Crystal  Symmetry  Theory  ħω_p (intraband, unscreened) [eV]  Smallest principal Drude plasma energy ħω_p [eV]  Lowest plasmon energy [eV]  Quasi-static Q_LSPR (−ε1/ε2) at 633 nm  Solar absorptance at zero transmittance [%]  Visible light transmittance of a 10 nm film [%]
orthorhombic LaAg₂Zn₁₀  Fmmm, #69  r2SCAN meta-GGA  4.99  4.32  11.11  0.48  28  17